{"formula": "Li3Pu2HfSe6", "sg": "C2/m", "xc": "HSE06", "calculated band-gap energy [eV]": 0.0}
{"formula": "Ca3Rh2In2", "sg": "Pbcm, #57", "xc": "r2SCAN", "calculated band-gap energy [eV]": 0.0}
{"formula": "Ba2V4Te3O18", "sg": "C2/c, #15", "xc": "HSE06", "calculated band-gap energy [eV]": 4.2}
{"formula": "Co5Al6", "sg": "Immm, #71", "xc": "r2SCAN", "calculated band-gap energy [eV]": 0.0}
{"formula": "Sr3AuAl3Si2", "sg": "P-62m, #189", "xc": "r2SCAN", "calculated band-gap energy [eV]": 0.0}
{"formula": "Sr2HfRuO6", "sg": "Fm-3m, #225", "xc": "HSE06", "calculated band-gap energy [eV]": 0.9}
{"formula": "La2NSeF", "sg": "C2/m, #12", "xc": "HSE06", "calculated band-gap energy [eV]": 3.0}
{"formula": "Fe4(P4O13)(PO4)(P2O7)", "sg": "P-1, #2", "xc": "HSE06", "calculated band-gap energy [eV]": 0.4}
{"formula": "RbP7", "sg": "Pbcm, #57", "xc": "HSE06", "calculated band-gap energy [eV]": 1.9}
{"formula": "HfZn5", "sg": "P-62m, #189", "xc": "r2SCAN", "calculated band-gap energy [eV]": 0.0}
{"formula": "SrBiSe3", "sg": "P2_12_12_1, #19", "xc": "HSE06", "calculated band-gap energy [eV]": 0.9}
{"formula": "Rb2CuHgF6", "sg": "I4/mmm, #139", "xc": "HSE06", "calculated band-gap energy [eV]": 3.6}
{"formula": "La5GeSi2", "sg": "I4/mcm, #140", "xc": "r2SCAN", "calculated band-gap energy [eV]": 0.0}
{"formula": "Ba4Ga2O7", "sg": "P2_1/c, #14", "xc": "HSE06", "calculated band-gap energy [eV]": 5.0}
{"formula": "AgSc6S4", "sg": "Cmcm, #63", "xc": "r2SCAN", "calculated band-gap energy [eV]": 0.0}
{"formula": "C16H11FO4", "sg": "P-1", "xc": "r2SCAN+rVV10", "calculated band-gap energy [eV]": 2.0}